DFT results

Calculations on GaAlBN3 [P3m1] (pressurized to 12 GPa) with DFT (r2SCAN) yield a calculated lowest direct bandgap of 4.104 eV.

With PBE0@PBE, we obtain for disodium peroxide (NaO) [P-62m] ((11-20) in-plane biaxial strain of -2.4%) a calculated lowest direct bandgap of 5.160 eV.

With DFT (LDA), we obtain for La2NiSiO6 [P4/mmm] a D(E) averaged from about 0.2 eV below to about 0.2 eV above EF of 0.162 states/eV per atom and a degree of spin polarisation around EF of -57.01 %.

Calculations on Al3NP2 [P3m1] (-3% biaxial strain in the (0001) plane) with DFT (r2SCAN) yield a frequency of the lowest Γ-point optical mode (negative values denote imaginary frequencies) of 94.93 cm-1.